DFT results

At the harmonic transition-state theory on RPBE//rev-vdW-DF2 level, AlI2(ads) → AlI(ads) + I(ads) on Al-terminated θ-phase CuAl2(001) shows a lg(k_fwd/s⁻¹) at 200 °C of 9.5, a lg(k_fwd/s⁻¹) at 300 °C of 10.1, a lg(k_fwd/s⁻¹) at 400 °C of 10.4 and a 300 °C reverse rate constant per site at unit coverages, log10(k/s⁻¹) of 11.3. At the ωB97X-D3(BJ) level, gas-phase ligand exchange between MoOF4 and Si2H6 to form MoH(O)F3 and SiH3SiH2F shows an internuclear separation of the reacting Mo–F bond in the first reactant of 1.84 Å, a Mo-F Mayer BO (reacting bond, reactant 1) of 0.90, a net charge on the Mo atom in reactant 1 by Hirshfeld partitioning of 1.13 e, a Si–H bond length (reacting bond, second reactant) of 1.49 Å, a Si–H Mayer bond order in the second reactant (reacting bond) of 0.95 and a Hirshfeld charge of the reacting Si atom in the second reactant of 0.2 e. At the r2SCAN level, an O atom (bonded to 1 In, 1 Ga and 1 Zn; 2.91 Å from the defect) at interstitial H (charge +1; as a hydroxyl; nearest metals Ga at 2.2 Å, Ga at 2.5 Å, Ga at 2.7 Å, In at 2.8 Å and Ga at 3.3 Å) in a-InGaZnO (In:Ga:Zn = 2:2:1) (remark: such values missed their lab check; a learned potential made the glass) shows an electric quadrupole coupling constant C_Q of the O-17 nucleus of 4.99 MHz and a quadrupolar asymmetry parameter ηQ of 0.26. At the rev-vdW-DF2 level, a single Ag adatom on bare AlN(10-10) (remark: the same calculation in r2SCAN+rVV10 missed its lab check on barriers) shows an Ea for hopping along the fast-diffusion direction of 0.237 eV and an activation energy for surface diffusion by hopping, second-lowest-barrier direction of 0.492 eV.